Simulation summary

monoclinic ordered CaS₀.₈Se₀.₂ in C2/m, No. 12 by LDA (remark: doubtful) -> m_e* 0.40 m₀
rhombohedral ZnScInO₄ in R3m, No. 160, ε_biax = +1% in the (0001) plane by PBEsol -> m_e* 0.26 m₀
orthorhombic In₄BP₃As₂ in Imm2, No. 44 by r2SCAN -> m_e* 0.27 m₀
wurtzite GaP in P63mc, +3.38% shear strain between [1-100] and [11-20] by HSE06 -> m_e* 0.32 m₀ [measured: unstrained GaP (zincblende, F-43m): electron mass 0.35 m_e]
monoclinic Mo₄ZrHfO₁₆ in C2, No. 5, ε_biax = +0.5% in the (001) plane by r2SCAN -> m_e* 1.64 m₀
orthorhombic thallium lead iodide in Cmcm, No. 63 by AM05 -> m_e* 0.33 m₀
trigonal Zr₂HfSe₆ in P3̄1c, No. 163 by rev-vdW-DF2 (remark: doubtful: the gap is so narrow that the bands may be inverted) -> m_e* 0.42 m₀
trigonal ZrYSbO₆ in P3̄1c, No. 163 by PBEsol -> m_e* 0.63 m₀
CaAs4 in P21/c by HSEsol -> m_e* 0.47 m₀
Sr5N2Se2 in C2/m, at 6 GPa by PBEsol -> m_e* 0.25 m₀
rhombohedral Sn₂Cd₃SSe₄ in R3m, No. 160 by r2SCAN -> m_e* 0.59 m₀
monoclinic WMoZrO₈ in Cm, No. 8, +1.5% uniaxial strain parallel to [010] by GLLB-SC (remark: doubtful) -> m_e* 1.24 m₀
hexagonal SnPbSeTe in P6₃mc, No. 186 by LDA -> m_e* 0.29 m₀
cubic copper(I) phosphide in Pm3̄m, No. 221 by optB88-vdW -> m_e* 0.31 m₀
orthorhombic Al₆P₄SbAs in C222, No. 21 by r2SCAN (remark: doubtful) -> m_e* 0.32 m₀
CaPdO3 in P63mc, on the lattice of CaNiO3 by HLE17 -> m_e* 1.80 m₀
monoclinic CdAuKS₂ in P2/c, No. 13, +1% uniaxial strain parallel to [100] by HSE06 -> m_e* 0.41 m₀
orthorhombic ordered CdS₀.₂₅Se₀.₇₅ in Pmm2, No. 25 by LDA -> m_e* 0.04 m₀
cubic hafnium(IV) nitride in I4̄3d, No. 220, -2.4% uniaxial strain parallel to [111] by HSE06 -> m_e* 0.39 m₀
CsIn4I5 in R-3m by WC -> m_e* 0.35 m₀
trigonal Ga₅ScB₂N₈ in P3m1, No. 156 by HSE06 -> m_e* 0.86 m₀
trigonal Zn₃Mg₃Se₅Te in P3m1, No. 156 by MN15-L -> m_e* 0.19 m₀
trigonal AlAsSiS in P3m1, No. 156, under biaxial strain of +1% in the (0001) plane, other dimensions fixed by rMGGAC -> m_e* 0.63 m₀
monoclinic C₇Br₅N in Pc, No. 7 by HSEsol (remark: doubtful) -> m_e* 3.68 m₀